Compound, Symmetry, Method, Result
tetragonal NbRhNiO6, P42nm, r²SCAN+U, EFG tensor eigenvalue V_zz for Ni -3.17 ×10²¹ V/m²; Ni quadrupolar asymmetry parameter η_Q 0.00; abs(C_Q) for Ni 12.4 MHz; max. NQR freq. (Ni) 6.22 MHz; EFG tensor eigenvalue V_zz for Rh 12.3 ×10²¹ V/m²; Rh quadrupolar asymmetry parameter η_Q 0.17
orthorhombic LaCaSi2, Pmc21, r²SCAN, mean Bader basin volume V_Bader of Ca 15.1 Å^3; mean Bader basin volume V_Bader of La 25.8 Å^3; mean Bader basin volume V_Bader of Si 29.1 Å^3
K3NpO4(OH)2, Pccn, r²SCAN, oxygen 2p occupation number per atom 4.7; occupied O 2p band centre relative to the VBM -1.92 eV; hydrogen 1s occupation number per atom 0.3; occupied H 1s band centre relative to the VBM -4.93 eV
cubic PdFe4Cr, F-43m, r²SCAN, chromium 3d occupation number per atom 4.9; normalized first moment of the occupied Cr 3d projected density of states about E_F -2.40 eV; iron 3d occupation number per atom 6.7; normalized first moment of the occupied Fe 3d projected density of states about E_F -2.70 eV; palladium 4d occupation number per atom 9.3; normalized first moment of the occupied Pd 4d projected density of states about E_F -3.40 eV
Rb3KOs2O8, P-3m1, r²SCAN shifted to the HSE06 gap, RI at 589 nm (polarization ⊥ c) 1.86; RI at 589 nm (along c) 1.91
trigonal TiNpBaO6, P-31c, r²SCAN, saturation magnetization 0.080 T
BaCo2Si2, I4/mmm, r²SCAN, shear modulus μ 53.4 GPa; Young's modulus E 130 GPa; Poisson ratio (ν) 0.22; density 5.54 g/cc; bulk modulus B 73.7 GPa; universal elastic anisotropy index 0.68
CsFeF3, Cmmm, r²SCAN+U, energy above the convex hull 20 meV/atom; density 5.24 g/cc
hexagonal Sc2Y3Ge3, P63/mcm, r²SCAN, ħω_p 1.77 eV; √⟨v_F²⟩ 2.43 ×10⁵ m/s; ρ_0λ product 41.8 ×10⁻¹⁶ Ω m²; lowest free-carrier plasma energy 1.72 eV; max. plasma freq. 1.88 eV; ρ_0λ along the best axis 33.1 ×10⁻¹⁶ Ω m²
hexagonal CuPt4La, P-6m2, r²SCAN, D(E_F) 0.83 per eV per atom
orthorhombic Sn4Mg4Sr3, Immm, r²SCAN, ⟨q_Bader⟩(Sr) 1.34 e; ⟨q_Bader⟩(Mg) 1.42 e; ⟨q_Bader⟩(Sn) -2.42 e
Rb5AuAs2, P63/mmc, r²SCAN+rVV10, arsenic 4p occupation number per atom 4.6; occupied As 4p band centre relative to the VBM -1.04 eV
tetragonal PbBa4S5, I4, r²SCAN+rVV10, formation enthalpy -2.09 eV atom⁻¹
tetragonal PtTiCa, P4/nmm, r²SCAN, EFG tensor eigenvalue V_zz for Ca -1.01 ×10²¹ V/m²; Ca quadrupolar asymmetry parameter η_Q 0.00; abs(C_Q) for Ca 0.996 MHz; max. NQR freq. (Ca) 0.213 MHz; EFG tensor eigenvalue V_zz for Ti 2.04 ×10²¹ V/m²; Ti quadrupolar asymmetry parameter η_Q 0.00
trigonal CuIrLi2H6, P-3m1, r²SCAN + spin-orbit coupling, spin-splitting energy ΔE (VB) 0.00 meV; linear-in-k valence-band spin-splitting parameter 0.00 eV Å; SOC-induced conduction-band spin splitting 0.00 meV; CB spin-splitting coefficient α 0.00 eV Å
BaNiAuP, P4/nmm, r²SCAN, mean Bader basin volume V_Bader of Ba 26.2 Å^3; mean Bader basin volume V_Bader of Ni 12.1 Å^3; mean Bader basin volume V_Bader of Au 26.5 Å^3; mean Bader basin volume V_Bader of P 22.0 Å^3